Computed values

CdI2-type SiS2 (P-3m1), +3% biaxial strain in the (0001) plane / HSE06+D3 / lattice strain perpendicular to the (0001) planes: -1.255 %